## (111) fluorite cadmium(II) fluoride surface, t_film = 12.7 Å
GGA-PBEsol results
remark: doubtful: it includes the strain energy of another functional's geometry
E_surf: 0.44 J m⁻²

## (010) PtNiGeSi surface (space group P2_1/m), t_film = 5.4 Å
PET-OMat-S (machine-learned potential) results
E_surf: 1.29 J m⁻²

## (10-10) TiMoN2 surface (space group P-3m1), t_film = 7.4 Å
GGA-PBEsol results
E_surf: 2.31 J m⁻²

## (010) InGa5As6 surface (space group Cm), t_film = 6.1 Å
GGA-PBEsol results
E_surf: 0.70 J m⁻²

## ferrite (iron), (110)-oriented surface, t_film = 4.0 Å
PET-OMat-S (machine-learned potential) results
E_surf: 2.57 J m⁻²
experimental value: Fe (α (bcc), Im-3m): mean surface energy 2.2 J/m²

## HfCoNiSi2 (space group C2/m), (010) surface, 7.4 Å film
MACE-MPA-0 (machine-learned potential) results
E_surf: 2.21 J m⁻²

## beta-HgS (space group F-43m), (110) surface, 4.2 Å film
vdW-DF-cx results
remark: doubtful: it includes the strain energy of another functional's geometry
E_surf: 0.28 J m⁻²

## (11-20) ZrRuN2 surface (space group R-3m), t_film = 9.9 Å
MACE-MPA-0 (machine-learned potential) results
E_surf: 1.44 J m⁻²

## (10-10) wurtzite boron phosphide surface, t_film = 11.0 Å
r²SCAN results
remark: doubtful: it includes the strain energy of another functional's geometry
E_surf: 1.60 J m⁻²

## (010) Ge2N2O surface (space group Cmc2_1), t_film = 8.7 Å
GGA-PBEsol results
E_surf: 1.62 J m⁻²

## (010) Zr4CN3 surface (space group C2/m), t_film = 8.0 Å
r²SCAN results
remark: doubtful: it includes the strain energy of another functional's geometry
E_surf: 2.82 J m⁻²

## (10-10) wurtzite mercuric telluride surface (space group P6_3mc), t_film = 16.0 Å
revPBE results
remark: doubtful: it includes the strain energy of another functional's geometry
E_surf: 0.01 J m⁻²

## Si2CGe (space group P3m1), (11-20) surface, 3.4 Å film
GGA-PBE results
remark: doubtful: it includes the strain energy of another functional's geometry
E_surf: 0.42 J m⁻²

## (110) L10 PdAu surface, t_film = 12.0 Å
EAM (force field) results
E_surf: 1.32 J m⁻²

## MnFeCo2 (space group Imm2), (010) surface, 4.0 Å film
MACE-MPA-0 (machine-learned potential) results
E_surf: 2.04 J m⁻²

## (110) ordered CsBr0.5I0.5 surface (space group P4/mmm), t_film = 9.3 Å
GGA-PBE results
remark: doubtful: it includes the strain energy of another functional's geometry
E_surf: 0.12 J m⁻²